W2RuAl5 (space group P4/mmm), +2.25% shear strain between [100] and [001] | MACE-MPA-0 (machine-learned potential) | shearing stress (τ) 1.781 GPa
monoclinic ZrTi3O8 (space group No. 8), sheared by +3% between the [001] and [010] axes | GGA-PBE | shearing stress (τ) 1.439 GPa